formula  space group  case  measured  method  calculated direct band gap [eV]
RbSb  P212121  (001) surface, 6.4 Å film  bulk RbSb (P212121): band gap 0.88 eV  sX-LDA  1.085